Within r²SCAN+rVV10 with HSE06 band edges, a Se self-interstitial in Sc2GeSe4 (Fd-3m) (remark: further charges may be stable) is found to have a transition level above valence band (0/-2) of 0.52 eV and a transition level below conduction band (0/-2) of 0.72 eV. Within r²SCAN+rVV10 with HSE06 band edges, F replacing Te in ordered CdTe0.25Se0.25S0.5 (I-42m) is found to have a transition level above valence band (+1/-1) of 1.45 eV and a transition level below conduction band (+1/-1) of 0.15 eV. A La–Y defect pair (La_Zr–Y_Zr) in m-zirconium dioxide was studied in r2SCAN meta-GGA, where its transition level above valence band (0/-2) equals 0.33 eV. Within DD-RSH-CAM, F replacing O in Ba4Bi2O (I4mm) is found to have a transition level above valence band (+1/0) of 1.12 eV and a transition level below conduction band (+1/0) of 0.00 eV. Within r²SCAN with HSE06 band edges, a Cu monovacancy in 2H delafossite copper indium oxide is found to have a transition level above valence band (0/-1) of 0.10 eV and a transition level below conduction band (0/-1) of 1.58 eV. Te replacing Sb in CaAgSb (Pnma) was studied in r²SCAN with HSE06 band edges (remark: further charges may be stable), where its transition level above valence band (+1/0) equals 0.40 eV and its transition level below conduction band (+1/0) equals 0.02 eV. A Si monovacancy in BaCa2MgSi2O8 (P-3) was studied in r²SCAN with HSE06 band edges, where its transition level above valence band (0/-1) equals 2.81 eV, its transition level below conduction band (0/-1) equals 4.12 eV, its transition level above valence band (-1/-3) equals 3.07 eV, its transition level below conduction band (-1/-3) equals 3.87 eV, its transition level above valence band (-3/-4) equals 3.50 eV and its transition level below conduction band (-3/-4) equals 3.44 eV. An Al–Al defect pair (Al_Si–Al_Si) in beta-silicon nitride was studied in HSE06 hybrid DFT, where its transition level above valence band (0/-1) equals 0.53 eV, its transition level below conduction band (0/-1) equals 5.25 eV, its transition level above valence band (-1/-2) equals 1.60 eV and its transition level below conduction band (-1/-2) equals 4.18 eV.